First-principles data

[r2SCAN meta-GGA] Pd3AuB (C2/m): free-carrier plasma energy without interband screening = 5.94 eV, smallest principal value of unscreened ħω_p = 5.54 eV, lowest plasmon energy = 21.49 eV, localised surface plasmon Q factor (−ε1/ε2) for 633 nm light = 0.49, solar absorptance αs (opaque) = 34 %, daylight transmittance of a 10 nm film = 33 %
[r2SCAN meta-GGA] SrNiIn (Pnma): free-carrier plasma energy without interband screening = 3.37 eV, smallest principal value of unscreened ħω_p = 2.56 eV, lowest plasmon energy = 11.57 eV, localised surface plasmon Q factor (−ε1/ε2) for 633 nm light = 0.16, solar absorptance αs (opaque) = 40 %, daylight transmittance of a 10 nm film = 29 %
[r2SCAN meta-GGA] ScMo2AlC2 (P63/mmc): free-carrier plasma energy without interband screening = 2.83 eV, smallest principal value of unscreened ħω_p = 2.44 eV, lowest plasmon energy = 21.46 eV, solar absorptance αs (opaque) = 49 %, daylight transmittance of a 10 nm film = 33 %, energy width ΔE of the hyperbolic window = 0.00 eV
[r2SCAN meta-GGA] Zr4CAs2N (P-3m1): free-carrier plasma energy without interband screening = 3.66 eV, smallest principal value of unscreened ħω_p = 2.55 eV, lowest plasmon energy = 19.44 eV, solar absorptance αs (opaque) = 48 %, daylight transmittance of a 10 nm film = 30 %, energy width ΔE of the hyperbolic window = 0.00 eV
[r2SCAN meta-GGA] VMnAlC (P-3m1): free-carrier plasma energy without interband screening = 3.41 eV, smallest principal value of unscreened ħω_p = 2.06 eV, lowest plasmon energy = 13.39 eV, solar absorptance αs (opaque) = 49 %, daylight transmittance of a 10 nm film = 24 %, energy width ΔE of the hyperbolic window = 0.00 eV
[r2SCAN meta-GGA] ScCu4Al (F-43m): free-carrier plasma energy without interband screening = 1.86 eV, lowest plasmon energy = 14.13 eV, onset of interband transitions = 0.45 eV, localised surface plasmon Q factor (−ε1/ε2) for 633 nm light = 0.85, solar absorptance αs (opaque) = 31 %, daylight transmittance of a 10 nm film = 20 %
[r2SCAN meta-GGA] NiRuZnAl (Pmmm): free-carrier plasma energy without interband screening = 4.97 eV, smallest principal value of unscreened ħω_p = 4.00 eV, lowest plasmon energy = 19.40 eV, localised surface plasmon Q factor (−ε1/ε2) for 633 nm light = 0.04, solar absorptance αs (opaque) = 42 %, daylight transmittance of a 10 nm film = 24 %
[r2SCAN meta-GGA] MgNb3Ru4 (I4/mmm): free-carrier plasma energy without interband screening = 3.42 eV, smallest principal value of unscreened ħω_p = 2.50 eV, lowest plasmon energy = 12.68 eV, solar absorptance αs (opaque) = 42 %, daylight transmittance of a 10 nm film = 11 %, energy width ΔE of the hyperbolic window = 0.00 eV
[r2SCAN meta-GGA] Ca2CuGe3 (Fmmm): free-carrier plasma energy without interband screening = 2.06 eV, smallest principal value of unscreened ħω_p = 1.61 eV, lowest plasmon energy = 14.00 eV, solar absorptance αs (opaque) = 56 %, daylight transmittance of a 10 nm film = 20 %, energy width ΔE of the hyperbolic window = 0.00 eV
[r2SCAN meta-GGA] Y2MnRuSi2 (P-4m2): free-carrier plasma energy without interband screening = 2.79 eV, smallest principal value of unscreened ħω_p = 2.49 eV, lowest plasmon energy = 16.29 eV, localised surface plasmon Q factor (−ε1/ε2) for 633 nm light = 0.11, solar absorptance αs (opaque) = 49 %, daylight transmittance of a 10 nm film = 33 %
[r2SCAN meta-GGA] Ti2Pt4Zn3 (C2/m): free-carrier plasma energy without interband screening = 3.33 eV, smallest principal value of unscreened ħω_p = 2.41 eV, lowest plasmon energy = 13.04 eV, solar absorptance αs (opaque) = 44 %, daylight transmittance of a 10 nm film = 18 %, energy width ΔE of the hyperbolic window = 0.00 eV
[r2SCAN meta-GGA] SrIr2Al5 (Immm): free-carrier plasma energy without interband screening = 4.73 eV, smallest principal value of unscreened ħω_p = 4.21 eV, lowest plasmon energy = 16.05 eV, localised surface plasmon Q factor (−ε1/ε2) for 633 nm light = 0.70, solar absorptance αs (opaque) = 38 %, daylight transmittance of a 10 nm film = 40 %
[r2SCAN meta-GGA] Ti3Nb2B6 (Cmmm): free-carrier plasma energy without interband screening = 4.21 eV, smallest principal value of unscreened ħω_p = 3.07 eV, lowest plasmon energy = 9.57 eV, solar absorptance αs (opaque) = 47 %, daylight transmittance of a 10 nm film = 24 %, energy width ΔE of the hyperbolic window = 0.00 eV
[r2SCAN meta-GGA] Mg3Al (P63/mmc): free-carrier plasma energy without interband screening = 7.07 eV, smallest principal value of unscreened ħω_p = 6.90 eV, lowest plasmon energy = 12.15 eV, localised surface plasmon Q factor (−ε1/ε2) for 633 nm light = 1.7, solar absorptance αs (opaque) = 14 %, daylight transmittance of a 10 nm film = 16 %
[r2SCAN meta-GGA] Hf4Ru3Ir (I4/mmm): free-carrier plasma energy without interband screening = 4.45 eV, smallest principal value of unscreened ħω_p = 3.92 eV, lowest plasmon energy = 13.46 eV, solar absorptance αs (opaque) = 47 %, daylight transmittance of a 10 nm film = 27 %, energy width ΔE of the hyperbolic window = 0.00 eV
[r2SCAN meta-GGA] Ag2Ga5Al5 (C2/m): free-carrier plasma energy without interband screening = 7.16 eV, smallest principal value of unscreened ħω_p = 5.51 eV, lowest plasmon energy = 13.71 eV, localised surface plasmon Q factor (−ε1/ε2) for 633 nm light = 1.5, solar absorptance αs (opaque) = 15 %, daylight transmittance of a 10 nm film = 11 %